First-principles data

At the ωB97M-V//ωB97X-D3(BJ) level, gaseous ClO3F (name: fluorotrioxochlorine) shows a contribution of oxygen 2p atomic orbitals to the molecular orbital that loses an electron on vertical ionization of 100 % and an RMS radius of the vertically ionized orbital of 1.5 Å.

According to transition-state theory on optB88-vdW//r²SCAN+rVV10, MoO2Cl2 adsorbed on a full inhibitor layer of (dimethylamino)trimethylsilane (bound by SiMe3(NMe2) + H* → SiC3H9* + C2H7N; 2.5 per nm²), less one molecule per cell, on hydroxylated α-cristobalite SiO2(101) (4.9 single silanols/nm²) (supercell area of 1.63 nm²) (remark: not checked against measurements; with estimated vibrations) has a k_B T² d ln k_des/dT for molecular desorption at 400 °C of 0.80 eV, a log10 of the rate coefficient for molecular desorption in s⁻¹ at 250 °C of 10.4, a log10 of the rate coefficient for molecular desorption in s⁻¹ at 400 °C of 12.1 and a log10 of the rate coefficient for molecular desorption in s⁻¹ at 550 °C of 13.2.

At the LAK on r²SCAN geometries level, an O atom (bonded to 2 In and 1 Zn at 1.83 to 2.20 Å) in a-InGaZnO4 at a low density of 4.75 g/cm³ (pristine structure from quench run 8) (remark: such values missed their lab check; a learned potential made the glass) shows a C_Q(¹⁷O) of 3.94 MHz.

At the DD-RSH-CAM level, a P-on-S substitution (P_S) in cubic cadmium monosulfide (space group F-43m) (remark: a charge may not be stable; this method missed its lab check on levels) shows a zero-phonon line energy E_ZPL for capture of an electron by the defect with charge 0 of 1.46 eV, a Franck-Condon shift d_FC for capture of an electron by a center of charge 0 of 0.50 eV, an average phonon energy ⟨ħω⟩ for electron trapping at a defect of charge 0 of 24 meV, a S (Huang–Rhys, lower bound) for e⁻ capture at q = 0 of 20.6, a classical ΔE_b for nonradiative electron capture at charge 0 of 0.46 eV and an emission peak energy for radiative electron capture in charge state 0 of 0.96 eV.